vdW-DF2 gives monoclinic CuCdAlS3(010) in Cm (3.8 Å thin film) (remark: doubtful: it includes the strain energy of another functional's geometry) a surface energy of 0.48 J/m2.
EAM (force field) predicts that hexagonal Pt3Pd(0001) in P63/mmc (9.3 Å thin film) has a surface energy of 2.01 J/m2.
PBEsol predicts that the (10-10) surface of Zr6CuTe2 in P-62m (19.7 Å film) has a surface energy of 1.47 J/m2.
In experiments on W (Im-3m), the mean surface energy is 3 J/m². PBEsol predicts that A15 W(110) (8.0 Å thin film) has a surface energy of 3.90 J/m2.
PBEsol predicts that monoclinic AlB2P2As(100) in C2 (10.3 Å thin film) has a surface energy of 1.32 J/m2.
r2SCAN predicts that orthorhombic Y2S2Se(100) in Immm (12.0 Å thin film) has a surface energy of 1.01 J/m2.
LDA predicts that β-Ca3N2(10-10) (5.3 Å thin film) (remark: doubtful: it includes the strain energy of another functional's geometry) has a surface energy of 1.48 J/m2.
PBEsol gives hexagonal NbAu2(11-20) in P6/mmm (4.6 Å thin film) a surface energy of 1.61 J/m2.
HSE12s+SOC predicts that trigonal SrCa2Te3(10-10) in P-3m1 (11.8 Å thin film) (remark: doubtful: it includes the strain energy of another functional's geometry) has a surface energy of 0.91 J/m2.
HSE06 predicts that rhombohedral ZrV3C4(11-20) in R-3m (7.5 Å thin film) (remark: doubtful: it includes the strain energy of another functional's geometry) has a surface energy of 2.90 J/m2.
MACE-MPA-0 (machine-learned potential) gives hexagonal Mn2IrN(11-20) in P-6m2 (4.0 Å thin film) a surface energy of 2.36 J/m2.
HISS predicts that the (001) surface of Hf2V2C3 in C2/m (5.0 Å film) (remark: doubtful: it includes the strain energy of another functional's geometry) has a surface energy of 2.67 J/m2.
SevenNet-l3i5 (machine-learned potential) predicts that orthorhombic V2Pd3(001) in Cmcm (8.7 Å thin film) has a surface energy of 1.22 J/m2.
PET-OMAD-S (machine-learned potential) gives the (11-20) surface of V4C2PS in P-6m2 (6.1 Å film) a surface energy of 2.41 J/m2.
PET-OMat-S (machine-learned potential) predicts that monoclinic BaAgInP2(001) in C2/m (9.1 Å thin film) has a surface energy of 0.23 J/m2.
In the lab, Pt (phase not stated) shows a mean surface energy of 2.28 J/m² (at melting point). SevenNet-l3i5 (machine-learned potential) gives tetragonal Pt(110) in I4/mmm (7.1 Å thin film) a surface energy of 1.19 J/m2.
PBEsol gives the (110) surface of TaNb2Mo3 in P4/mmm (4.5 Å film) a surface energy of 2.91 J/m2.
r2SCAN+SOC predicts that hexagonal RhAl6Ge2(10-10) in P-62m (17.5 Å thin film) has a surface energy of 0.74 J/m2.
HSE06 gives the (010) surface of Cu2CdSiSSe3 in Cm (11.9 Å film) a surface energy of 0.47 J/m2.
r2SCAN+D3(BJ)-ATM predicts that orthorhombic NbRuP(001) in Pnma (10.7 Å thin film) has a surface energy of 3.02 J/m2.
PBEsol predicts that tetragonal In2AlN3(100) in I-4m2 (10.1 Å thin film) has a surface energy of 1.68 J/m2.
HSE06 gives orthorhombic SrPtIn(010) in Pnma (9.1 Å thin film) (remark: doubtful: it includes the strain energy of another functional's geometry) a surface energy of 0.80 J/m2.
r2SCAN gives tetragonal Zr2TiNbN4(110) in P4mm (6.7 Å thin film) a surface energy of 1.44 J/m2.
PET-MAD-S 1.6 (machine-learned potential) predicts that tetragonal Sr4Zn(001) in I4/m (8.0 Å thin film) has a surface energy of 0.50 J/m2.
PBEsol gives tetragonal La9Ga4(110) in I4/m (8.6 Å thin film) a surface energy of 1.03 J/m2.
r2SCAN predicts that orthorhombic TiNb5Mo6(001) in Immm (6.8 Å thin film) has a surface energy of 2.75 J/m2.
r2SCAN+rVV10 predicts that hexagonal Au3Ag(0001) in P63/mmc (4.8 Å thin film) (remark: doubtful: it includes the strain energy of another functional's geometry) has a surface energy of 1.06 J/m2.
PBEsol gives alpha-Po(110) (11.7 Å thin film) a surface energy of 0.35 J/m2.
r2SCAN predicts that the (100) surface of Ba2CaS3 in Immm (4.3 Å film) has a surface energy of 0.57 J/m2.
Experimentally, Ga (Cmce) has a mean surface energy of 0.77 J/m² (293 K). MACE-MPA-0 (machine-learned potential) predicts that orthorhombic Ga(010) in Cmcm (8.0 Å thin film) has a surface energy of 0.49 J/m2.
N12 gives the (100) surface of TaRuCu2 in I4/mmm (3.6 Å film) (remark: doubtful: it includes the strain energy of another functional's geometry) a surface energy of 2.24 J/m2.
HSE06 gives orthorhombic RbAlS2(110) in Ama2 (5.2 Å thin film) a surface energy of 0.49 J/m2.